First-principles data

With transition-state theory on r2SCAN+rVV10, we obtain for the reaction Si-O + HF → Si-F + H-O of one molecule with one Si-O bond in SiO2 (amorphous, Si:OH = 6:1, model formula Si36O75H6) (local geometry of one site selected for a low transition state: Si–O 1.64 Å, Si–O–Si 120°, 4 O nearest neighbours at the attacked Si, 2 Si at the leaving O) (remark: not checked against measurements; the glass is a bond-switching model; may be several orders of magnitude too high; counted from a lower form of the glass; no tunnelling or back reaction) a log10(r/s⁻¹) for the per-bond rate r at 25 °C and an equilibrium gas pressure of 1 bar of -4.0.
Calculations on the reaction Si-N + H2O → Si-OH + H-N of one molecule with one Si-N bond in hydrogenated amorphous silicon carbonitride (a-SiCN:H, 21 at.% H, Si46N32C26H28 cell) (one bond chosen as representative, 1.79 Å long, coordination 4 N at the attacked Si and 3 Si at the leaving N, angles to the bond at that N 115° and 124°) with transition-state theory on r2SCAN+rVV10 (remark: not checked against measurements; the glass is a bond-switching model; other bonds change too; this glass's gap and easiest reactions may be those of defects; may be several orders of magnitude too high; no tunnelling or back reaction) yield a log10(r/s⁻¹) for the per-bond rate r at 25 °C and an equilibrium gas pressure of 1 bar of -25.9.